HSE06 run on RbTl2RuF8 (P2/m) finished: calculated smallest direct band-gap energy E_g,dir = 1.15 eV
r2SCAN run on KAtF2 (R-3m) finished: splitting of the top two valence bands = 0.00 eV
r2SCAN run on MgZn5Ga6 (P2/m) finished: free-carrier plasma energy without interband screening = 10.07 eV, lowest of the three principal unscreened plasma energies = 9.49 eV, lowest-energy plasmon = 13.44 eV, localised surface plasmon Q factor (−ε_1/ε_2) for 633 nm light = 1.5, absorptance averaged over the solar spectrum in the opaque limit = 11 %, daylight transmission at 10 nm thickness = 9 %
r2SCAN run on HfFe4Pt (F-43m) finished: DOS at E_F with SOC = 0.90 per eV per atom, cohesive energy including spin-orbit coupling = 5.23 eV per atom
r2SCAN run on YSc2Au6 (C2/m) finished: V_zz(Y) = -2.23 ×10²¹ V/m², η_Q(Y) = 0.89, V_zz(Sc) = -0.81 ×10²¹ V/m², η_Q(Sc) = 0.16, magnitude of e²qQ/h at the Sc site = 4.32 MHz, highest NQR transition frequency for Sc = 0.923 MHz
r2SCAN+rVV10 run on FrBiMgTe3 (P2_1/m) finished: energy above the hull (EAH) = 11 meV atom⁻¹, crystallographic density D_x = 5.70 g/cm3, ΔE_f with SOC = -0.784 eV per atom
r2SCAN+rVV10 run on CuPSe4 (C2/c) finished: atomic volume = 27 A^3/atom
r2SCAN run on Y3Co8Al (R3m) finished: avg. Bader charge (Y) = 1.48 e, avg. Bader charge (Co) = -0.63 e, avg. Bader charge (Al) = 0.57 e
r2SCAN run on FePd2Pt2 (I4/mmm) finished: plasma frequency ω_p = 6.07 eV, Fermi velocity v_F (rms) = 5.16 ×10⁵ m/s, resistivity–mean free path product (ρλ) = 7.67 ×10⁻¹⁶ Ω m², ħω_p,min = 2.00 eV, ω_p,max = 7.30 eV, ρλ along the most favorable axis = 5.33 ×10⁻¹⁶ Ω m²
r2SCAN+rVV10 run on germanium diselenide (GeSe2) (Ibam) finished: occupation n_4s per Ge atom = 1.3, occupied Ge 4s band center relative to the valence band maximum = -9.21 eV, occupation n_4p per Ge atom = 2.2, occupation n_4p per Se atom = 4.4, occupied Se 4p band center relative to the valence band maximum = -2.11 eV
r2SCAN+rVV10 run on La6BiAs2P3 (C2/m) finished: elastic constant C46 = -8.9 GPa
r2SCAN+rVV10 run on CsTlAl2Cl8 (R-3) finished: energy above the hull (EAH) = 10 meV atom⁻¹, atomization energy per atom = 3.67 eV per atom, crystallographic density D_x = 3.10 g/cm3, ΔE_f with SOC = -1.898 eV per atom